With mBEEF, we obtain for HgMg4Se2Te3 in R3m (remark: doubtful: it includes the strain energy of another functional's geometry) a formation energy of -0.98 eV per atom.
Calculations on Nb3Rh in Fm-3m with BEEF-vdW yield a formation energy of -0.21 eV per atom.
With EV93, we obtain for CsIBr6 in R-3m (lattice parameters set to CsICl6 values) (remark: doubtful) a direction-averaged optical dielectric constant of 7.210 and an orientationally averaged refractive index in the long-wavelength limit of 2.685.
Calculations on MgZn3S4 in P3m1 with vdW-DF-cx yield a cell volume per atom of 20.4 Å³/atom.
With HLE16, we obtain for theta-Al2O3 a calculated energy gap of 5.85 eV. Experiment gives it a band gap of 7.4 eV (θ).
Calculations on BaMnP in P4/nmm with HSE06 hybrid DFT (remark: doubtful: it relaxed to a cell whose proportions differ from the given one's by over 8%) yield a lowest zone-center optical phonon frequency (negative if imaginary) of 58.34 cm⁻¹.
With DFT (PBEsol), we obtain for PdIn2 in Fm-3m an elastic stiffness coefficient c44 of 28.84 GPa, a Poisson's ratio (Voigt–Reuss–Hill average) of 0.363, a longitudinal sound speed in the polycrystalline material of 3.833 km s⁻¹, a polycrystalline shear wave velocity of 1.776 km s⁻¹ and a Θ_D (elastic) of 214.5 K.
Calculations on GaAl3PAs3 in P3m1 with GFN1-xTB (tight binding) yield a cell volume per atom of 22.0 Å³/atom.
Calculations on Au9CdIn2 in P-3m1 with HSE06 hybrid DFT yield a lowest zone-center optical phonon frequency (negative if imaginary) of 34.41 cm⁻¹.
With DFT-LDA, we obtain for hcp Ag in P6_3/mmc a density of states N(E) averaged over approximately E_F ± 0.4 eV of 0.271 states/eV per atom.
Calculations on zinc-blende CdS in F-43m (+4.5% shear strain between [110] and [001]) with r2SCAN meta-GGA yield an average nearest-neighbor distance ⟨d_NN⟩ of 2.543 Å, a minimum distance from Cd to its nearest neighbors of 2.543 Å and a maximum distance from Cd to its first-shell neighbors of 2.555 Å.
Calculations on As4S3O in P1 (biaxially strained by -1.5% in the (001) plane) with r2SCAN+rVV10 yield a calculated energy gap of 0.65 eV.
Calculations on MgSc2CAs in P4/mmm with DFT (PBEsol) yield a formation energy of -0.67 eV per atom.
Calculations on Zn3SnTe4 in I-42m with r2SCAN meta-GGA yield a cell volume per atom of 32.4 Å³/atom.
With DFT (PBEsol), we obtain for Sc2RuPt in P4/mmm (remark: without LO-TO splitting) a top zone-centre optical mode of 335 cm⁻¹.
With SevenNet-0 (machine-learned potential), we obtain for Cu2GaAlOSe3 in P1 (lattice parameters set to Cu2InAlOSe3 values) a lowest zone-center optical phonon frequency (negative if imaginary) of 29.78 cm⁻¹.